Q: What does HSE06 hybrid DFT give for Mg6NbO8 [Cmmm]?
A: The theoretical least direct gap is 1.43 eV.

Task: estimate the r2SCAN+rVV10 result for BiIn2K2Sb [P4/nmm].
Answer: ratio of the second-greatest to the greatest of the three principal plasma energies 1, share of sunlight that a flat surface absorbs 57 %, transmittance of daylight through a film 10 nm thick 38 %, plasmonic quality −ε1/ε2 at 1550 nm 3.30, reflectance at 1550 nm 68 % and contrast of the reflectance between polarisations at 1550 nm 69 points

Task: estimate the r2SCAN meta-GGA result for BeI2 [Pna21].
Answer: shear modulus 11 GPa and Young's modulus 26 GPa

Task: estimate the r2SCAN+rVV10 result for the (0001) surface of As2Te2Se [R-3m].
Answer: ionization energy 5.07 eV

Task: estimate the r2SCAN meta-GGA result for the BeBi2O4 (101) surface [Fddd] (remark: perhaps lowered by a distortion).
Answer: surface energy 0.17 J/m2

Q: What does r2SCAN meta-GGA give for BaIrLi2 [Cmcm]?
A: The root-mean-square Fermi velocity is 5.21 10⁵ m/s, the plasma frequency along a is 2.86 eV, the plasma frequency along b is 2.21 eV and the plasma frequency along c is 4.84 eV.

Q: What does isotropic Eliashberg theory in r2SCAN give for C3Nb4O2 [Cm]?
A: The superconducting temperature by isotropic Eliashberg theory is 6.5 K.

Task: estimate the HSE06 hybrid DFT result for orthorhombic antimony triselenide.
Answer: complexity factor of the electrons in HSE06 4.1, electron mass in HSE06, in the lightest direction 0.17 mₑ, electron mass in HSE06, in the heaviest direction 2.89 mₑ, least vertical distance from the electrons' band to the next, near its edge, in HSE06 0.00 eV, assured complexity factor of the electrons in HSE06 4.1 and assured density-of-states mass of the electrons in HSE06 0.97 mₑ

Task: estimate the r2SCAN+rVV10 result for Na2Ca2N [P-3m1].
Answer: bulk modulus 21 GPa

Task: estimate the HSE06 with independent particles result for Al4GeSiTe2 [Cm].
Answer: electronic permittivity by independent particles on HSE06's bands 9.74 and absorption coefficient at 248 nm on HSE06's bands 165.20 per μm

Q: What does PBEsol, with HSE06's band energies give for BeHgSe5Zn3 [P1] (carriers: electrons)?
A: The electron mobility from full matrix elements, along the best axis is 610 cm²/(V s), the weighted electron mobility, the mobility times the density-of-states mass to the power 3/2 is 34 cm²/(V s), the momentum relaxation time of electrons is 53 fs, the size of the Seebeck coefficient with 10¹⁸ electrons per cm³, by that model is 230 μV/K, the acoustic phonons' share of the electrons' resistance, to the nearest 5% is 0.00 % and the electrons' density-of-states mass on HSE06's bands is 0.15 mₑ.

Q: What does HSE06 hybrid DFT give for Ag3Ir7S12 [C2/m]?
A: The net magnetic moment is 0.00 μB/atom.

Task: estimate the Eliashberg theory (on r2SCAN's linear response, with PBEsol's spin-orbit correction) result for CSiTa3 [Cmcm].
Answer: Sommerfeld coefficient γ in r2SCAN, with any correction for spin-orbit coupling 7.92 mJ/(mol K²), superconducting temperature by anisotropic Eliashberg theory in r2SCAN, with any correction for spin-orbit coupling 2.4 K, electron-phonon coupling λ 0.54, superconducting temperature by isotropic Eliashberg theory 2.2 K, spread of the superconducting gap over the Fermi surface in r2SCAN, with any correction for spin-orbit coupling 32 % and London penetration depth without defects in r2SCAN, with any correction for spin-orbit coupling 68 nm

Task: estimate the PBEsol, with HSE06's band energies result for zincblende beryllium telluride.
Answer: acoustic phonons' share of the holes' resistance, to the nearest 5% 30 %, momentum relaxation time of holes 120 fs, hole mobility from full matrix elements, along the best axis 520 cm²/(V s), size of the Seebeck coefficient with 10¹⁸ holes per cm³, by that model 380 μV/K, holes' density-of-states mass on HSE06's bands 0.64 mₑ and weighted hole mobility, the mobility times the density-of-states mass to the power 3/2 260 cm²/(V s)

Task: estimate the HSE06 with spin-orbit coupling where it matters result for MgZn2P2 [P-3m1].
Answer: mean electron effective mass 0.23 m_e

Q: What does anisotropic Eliashberg theory in r2SCAN give for C4LuMo2Sc [P-3m1]?
A: The superconducting temperature by anisotropic Eliashberg theory in r2SCAN is 35.1 K.